Simulation summary

Within DFT-PBE, CaUSn6 (Fm-3m, cubic) is found to have a mean atomic volume of 25.8 Å^3/atom.

Within hybrid DFT (HSE06), NaLiAs2S4 (P1, triclinic) is found to have a computed direct band gap of 2.14 eV.

Within PET-MAD corrected by r²SCAN, by classical dynamics, magnesium tungsten oxide (I41/amd, tetragonal) (temperature: 1200) is found to have a mean linear thermal expansion coefficient from 300 to 1200 K by molecular dynamics with a DFT-corrected potential of 17.3 ppm/K.

Within DFT-PBE, perovskite europium manganite is found to have a magnetic moment of 0.61 μ_B/atom.

Ni3O3(OH) (C2/m) was studied in r²SCAN+U, where its ρ_calc equals 5.58 g/cm³.

KSc(CO3)2 (R-3) was studied in r²SCAN+rVV10, where its magnetic moment equals 0.00 μ_B/atom.

LaGaI (P-3m1, trigonal) was studied in r²SCAN+rVV10, where its heat of formation equals -1.31 eV atom⁻¹.

Cs2AsBrCl4 (Cm) was studied in hybrid DFT (HSE06), where its computed band gap equals 3.90 eV.

Within hybrid DFT (HSE06), cesium lead trichloride (Fddd, orthorhombic) is found to have a computed direct band gap of 4.61 eV.

Within hybrid DFT (HSE06), sodium beryllium fluoroborate (C2, monoclinic) is found to have a computed band gap of 7.32 eV.

LiBC3 (Fmmm, orthorhombic) was studied in DFT (r2SCAN), where its mean atomic volume equals 8.6 Å^3/atom.

Within DFT (r2SCAN), Zn3Se3·8H2O (P21, monoclinic) is found to have a mean atomic volume of 11.3 Å^3/atom.